Formula; Case; Method; Remark; O 1s binding energy shift without final-state effects, relative to the O average in the defect-free film [eV]; Initial-state contribution to the O 1s binding energy shift, referenced to the same atom with no defect present [eV]
glassy InGaZnO₄; "O atom (neighbours Zn at 1.89 Å (which has 4 O), Ga at 1.97 Å (4 O), In at 2.37 Å (6 O), In at 2.37 Å (6 O); 1.89 Å from the defect) at an O vacancy (charge 0; the missing O was bonded to 1 In and 2 Ga; nearest metals Ga at 1.6 Å, Ga at 1.8 Å, In at 2.3 Å, Zn at 2.9 Å and Zn at 3.0 Å)"; DFT (r2SCAN); "not checked against measurements; a learned potential made the glass; with the core hole its sign may differ"; 0.12; 0.85